Simulation summary

## TaMo2C3 [P-6m2]
r²SCAN results
basal-plane ρ$_e$-ph at 300 K: 21.63 uOhm cm
300 K lattice-scattering resistivity along c: 60.02 uOhm cm
electron-phonon mass enhancement parameter λ: 0.464
electronic MFP λ$_e$ (T = 300 K): 8.058 nm

## Cd1 O4 Se1 [Pmn2$_1$]
CAM-B3LYP results
calculated lowest direct bandgap: 7.454 eV

## magnesium tin selenide Mg$_2$SnSe$_4$ [I-42m]
r²SCAN results
hole effective mass (harmonic mean over directions): 0.616 m0

## lead tin zinc sulfide Pb$_2$SnZnS$_4$ [Pm]
HSE results
calculated E$_{gap}$: 1.84 eV

## TiRh2 [Cmmm], +1% biaxial strain in the (001) plane, other dimensions held
r²SCAN+SOC results
D(E) averaged from about 0.2 eV below to about 0.2 eV above E$_F$: 0.668 states/eV per atom
strain energy: 4.499 meV atom⁻¹
direction-averaged in-plane stress σ$_{ip}$ (positive for tension): 4.898 GPa

## Fe2Co3Si [P-3m1]
GGA-PBEsol results
D(E) averaged from about 0.2 eV below to about 0.2 eV above E$_F$: 0.912 states/eV per atom
degree of spin polarisation around E$_F$: -56.02 %
VRH shear modulus G: 92.39 GPa
Hill Young's modulus E$_H$: 243.0 GPa
elastic stiffness constant C$_{11}$: 379.0 GPa
elastic stiffness constant C$_{12}$: 140.3 GPa

## Sc-Zn compound ScZn$_5$ [F-43m], in the ScCu$_5$ lattice
HSE results
calculated E$_{gap}$: 0.00 eV

## fluorite CdF2 [Fm-3m], -1.5% uniaxial strain along [111]
r²SCAN results
strain energy: 0.729 meV atom⁻¹
tension-positive uniaxial stress: -1.091 GPa

## scandium titanium ruthenium silicide Sc$_2$TiRu$_3$Si$_3$ [Amm2]
r²SCAN results
electron-phonon mass enhancement parameter λ: 0.378
electronic MFP λ$_e$ (T = 300 K): 4.384 nm

## sodium yttrium indium chloride NaYIn$_2$Cl$_6$ [R3]
SevenNet-0 (machine-learned potential) results
compression modulus: 17 GPa

## MgZnSi2N4 [I-4]
PET-MAD-S 1.6 (machine-learned potential) results
ΔH$_f$: -1.18 eV atom⁻¹

## KScS2 [P-3m1]
HISS results
elastic stiffness constant C$_{13}$: 21.57 GPa
elastic stiffness constant C$_{33}$: 113.4 GPa
elastic stiffness constant C$_{44}$: 25.00 GPa
ν$_H$: 0.248
isotropic aggregate V$_P$: 6.045 km/s
S-wave velocity of the polycrystalline material: 3.499 km/s

## Li1 Na1 O4 Si1 Sr1 [I-4]
GGA-PBEsol results
hole effective mass (harmonic mean over directions): 5.212 m0
VRH shear modulus G: 45.34 GPa
Hill Young's modulus E$_H$: 116.0 GPa
highest Γ-point phonon frequency of the simulation cell: 852.9 cm-1
enthalpy of mixing ΔH$_{mix}$ from the I-42m end members Li$_2$SrSiO$_4$ and Na$_2$SrSiO$_4$: -12.05 meV atom⁻¹
ν$_H$: 0.279

## SrLaFe [Cmcm]
MACE-MPA-0 (machine-learned potential) results
lowest optical phonon frequency at Γ (imaginary shown as negative): 41.46 cm-1

## 2H-NbS2 [P63/mmc], +2.4% biaxial strain in the (0001) plane, other dimensions held
HSE06+D3(BJ) results
lowest optical phonon frequency at Γ (imaginary shown as negative): 42.55 cm-1

## cesium potassium hydride CsK$_4$H$_5$ [C2/m], -0.5% equibiaxial strain in (001)
HSE results
calculated lowest direct bandgap: 3.990 eV

## Mo3IrRhAl3 [P3m1]
r²SCAN results
remark: doubtful: the average over energy may be far from the value at the Fermi level itself, and can even change the other way
D(E) averaged from about 0.2 eV below to about 0.2 eV above E$_F$: 0.501 states/eV per atom

## barium nickel oxide BaNi$_3$O$_4$ [Cmmm]
optB86b-vdW results
remark: doubtful: it includes the strain energy of another functional's geometry
ΔH$_f$: -1.37 eV atom⁻¹

## Zr-Ta-Nb compound ZrTaNb [I4mm]
PET-OMat-S (machine-learned potential) results
VRH shear modulus G: 28.84 GPa
Hill Young's modulus E$_H$: 80.38 GPa
elastic stiffness constant C$_{11}$: 186.6 GPa
elastic stiffness constant C$_{12}$: 90.14 GPa
elastic stiffness constant C$_{13}$: 98.32 GPa
elastic stiffness constant C$_{33}$: 187.8 GPa

## Y-Zr-Cu compound YZrCu$_2$ [Amm2]
BEEF-vdW results
calculated E$_{gap}$: 0.00 eV

## Zr3S5Se [Cm]
rVV10 results
remark: without LO-TO splitting
maximum zone-center phonon frequency (no LO-TO splitting): 315 cm-1

## copper silver indium sulfide CuAgIn$_2$S$_4$ [I-4]
GGA-PBEsol results
volume per atom: 22.2 A^3/atom

## Ba-Sr-Y compound BaSr$_2$Y [P4/mmm]
HSE03 results
D(E) averaged from about 0.2 eV below to about 0.2 eV above E$_F$: 1.096 states/eV per atom
Fermi velocity averaged over the Fermi surface: 1.719 10⁵ m/s

## copper cobalt germanide Cu$_3$Co$_4$Ge$_2$ [P-3m1]
HISS results
net magnetization: 0.87 μB per atom

## In2Al2P3As [R3m], +2% uniaxial strain along [0001], other dimensions held
r²SCAN results
mean NN distance: 2.463 Å
smallest first-neighbour distance of indium: 2.531 Å
longest In bond length in the first coordination shell: 2.596 Å

## indium gallium aluminum antimonide In$_2$GaAl$_3$Sb$_6$ [C222]
evGW@r²SCAN results
calculated E$_{gap}$: 1.29 eV

## ZrV2CuN [P4/mmm]
mBEEF results
ΔH$_f$: -0.59 eV atom⁻¹

## bismuth selenide BiSe$_2$ [Ibam]
GGA-PBEsol results
volume per atom: 27.4 A^3/atom

## Li4SrN2 [I41/amd]
vdW-DF2 results
ΔH$_f$: -0.69 eV atom⁻¹

## BaMgAg2 [R-3m]
GGA-PBEsol results
elastic Debye temperature θ$_D$: 193.8 K

## iron copper sulfide FeCu$_4$S$_4$ [I-42m], external pressure of 3 GPa
HSE results
D(E) averaged from about 0.2 eV below to about 0.2 eV above E$_F$: 0.243 states/eV per atom
degree of spin polarisation around E$_F$: 95.00 %
max. atomic spin moment m$_s$: 3.561 μ_B

## NbMoSi2 [Imm2], on the lattice of NbMoAs2
GGA-PBEsol results
electron-phonon mass enhancement parameter λ: 0.503
electronic MFP λ$_e$ (T = 300 K): 4.212 nm